Crystal  Symmetry  Method  K0 [GPa]
Sc2HfAs3  I4/mmm  DFT (r2SCAN)  106
La2Ni2Sn  #65  DFT (r2SCAN)  70
CuMgInTe3  #8  r²SCAN+rVV10  46
Y2Ir3PdGa4  P-4m2  DFT (r2SCAN)  149
MgRh3Al2  #123  DFT (r2SCAN)  177
Cr3FeIr12  #123  DFT (r2SCAN)  309
RuPdGa2  P4/mmm  DFT (r2SCAN)  190
Ti3MoC4  #139  DFT (r2SCAN)  290